Formula & System & Theory & Remark & Result \\
\hline
amorphous indium zinc oxide with an atomic In:Zn ratio of 1:2 & 48 Zn atoms, non-defective cell, melt-quench realization 6 & r2SCAN meta-GGA & not checked against measurements; a learned potential made the glass & site-averaged Zn 1s binding energy shift ΔE$_B$ neglecting final-state effects for the 42 atoms with a first coordination shell of 4 O, relative to the overall Zn average 0.01 eV; site-averaged Zn 1s binding energy shift ΔE$_B$ neglecting final-state effects for the 6 atoms with a first coordination shell of 5 O, relative to the overall Zn average -0.07 eV \\
In-Ga-Zn oxide (amorphous, 1:3:6 metal atomic ratio) & 42 Zn atoms, non-defective cell, melt-quench realization 5 & r2SCAN meta-GGA & not checked against measurements; a learned potential made the glass & site-averaged Zn 1s binding energy shift ΔE$_B$ neglecting final-state effects for the 32 atoms with a first coordination shell of 4 O, relative to the overall Zn average 0.02 eV; site-averaged Zn 1s binding energy shift ΔE$_B$ neglecting final-state effects for the 9 atoms with a first coordination shell of 5 O, relative to the overall Zn average -0.09 eV \\